DFT results

the gas-phase protolysis Sc(N(CH3)2)3 + HI → Sc(N(CH3)2)2I + HN(CH3)2 by ωB97X-D3(BJ) => molar reaction entropy ΔrS at T = 298 K and p = 1 bar 31.4 J/(mol K), change in zero-point energy on reaction 18.9 kJ/mol
gas-phase abstraction MoH2(EtCp)2 + H → MoH2(cyclo[C(CH2CH2)CHCHCHCH])(EtCp) + H2 by ωB97X-D3(BJ) => molar reaction entropy ΔrS at T = 298 K and p = 1 bar 23.9 J/(mol K), change in zero-point energy on reaction -13.3 kJ/mol
gas-phase oxidative addition of H2S to Rh(CH2CHCH2)(CO)2 to form RhH(CH2CHCH2)(SH)(CO)2 by ωB97X-D3(BJ) (remark: a species has a lower, rearranged form; the path may end in a higher isomer of the product) => molar reaction entropy ΔrS at T = 298 K and p = 1 bar -154.2 J/(mol K), change in zero-point energy on reaction 10.4 kJ/mol
exchange reaction AlF3(g) + BBr3(g) → AlBrF2(g) + BBr2F(g) by ωB97X-D3(BJ) => molar reaction entropy ΔrS at T = 298 K and p = 1 bar 19.6 J/(mol K), change in zero-point energy on reaction 1.9 kJ/mol
the gas-phase insertion TaCl5 + GeH2 → Ta(GeH2Cl)Cl4 by ωB97X-D3(BJ) (remark: the bond is only partly broken in the product) => molar reaction entropy ΔrS at T = 298 K and p = 1 bar -154.9 J/(mol K), change in zero-point energy on reaction 14.6 kJ/mol
exchange reaction HfH3(CH3O)(g) + SiH4(g) → HfH4(g) + SiH3OCH3(g) by ωB97X-D3(BJ) => molar reaction entropy ΔrS at T = 298 K and p = 1 bar 3.2 J/(mol K), change in zero-point energy on reaction -1.0 kJ/mol
protonolysis reaction WBr5 + (CH3)2NNH2 → W(CH3N(CH3)NH)Br4 + HBr in the gas phase by ωB97X-D3(BJ) => molar reaction entropy ΔrS at T = 298 K and p = 1 bar -35.2 J/(mol K), change in zero-point energy on reaction -12.0 kJ/mol
the gas-phase protolysis Rh(Me-amd)(CO)2 + CH3SH → Rh(CH3S)(CO)2 + HMe-amd, HMe-amd: N,N'-dimethylacetamidine, Me-amd: N,N'-dimethylacetamidinate by ωB97X-D3(BJ) => molar reaction entropy ΔrS at T = 298 K and p = 1 bar 13.4 J/(mol K), change in zero-point energy on reaction 6.8 kJ/mol
exchange reaction NbBr5(g) + SiH(CH3)3(g) → NbHBr4(g) + SiBr(CH3)3(g) by ωB97X-D3(BJ) => molar reaction entropy ΔrS at T = 298 K and p = 1 bar 11.8 J/(mol K), change in zero-point energy on reaction 0.8 kJ/mol
the gas-phase abstraction AlH(CH3)2 + Br → AlH(CH2)(CH3) + HBr by ωB97X-D3(BJ) => molar reaction entropy ΔrS at T = 298 K and p = 1 bar 20.4 J/(mol K), change in zero-point energy on reaction -15.9 kJ/mol
gas-phase reaction Ru(C2H5)Cp(CO)2 + SiF(OH)(OSiH3)2 → Ru(OSiF(OSiH3)2)Cp(CO)2 + C2H6, second reactant: a molecular model of a silanol beside a fluoride; surface modeled: silica by ωB97X-D3(BJ) => molar reaction entropy ΔrS at T = 298 K and p = 1 bar -55.2 J/(mol K), change in zero-point energy on reaction 0.4 kJ/mol
exchange reaction HfCl4(g) + BBr3(g) → HfBrCl3(g) + BBr2Cl(g) by ωB97X-D3(BJ) => molar reaction entropy ΔrS at T = 298 K and p = 1 bar 18.3 J/(mol K), change in zero-point energy on reaction 0.5 kJ/mol